Computed values

crystal; space group; system; functional; CBM effective mass [m_0]
Sn3Ge5S3Se5; Pm; isolated sheet, 2 layers thick; rev-vdW-DF2; 0.25